Computed values

α-quartz SiO2 [P3221], P on Si's site next to interstitial H, net spin 0 μB at charge 0 and 1 μB at charge -1
functional: DD-r²SCAN
remark: one charge is never the lowest (negative U); such values missed their lab check
vertical photoionization energy for electron emission from charge state -1: 3.91 eV
vertical PL energy, valence band hole captured by the defect at q = -1: 6.67 eV

monoclinic hafnium(IV) oxide, Lu_Hf–Lu_Hf complex, N↑ − N↓ equivalent to 1 μB at q = +1 and 0 μB at q = 0
functional: DFT (r2SCAN)
remark: one charge would lose its carrier to a band; the host also self-traps holes; such energies were too low in their lab check
optical ionization energy (vertical) for hole detrapping from charge +1: 0.75 eV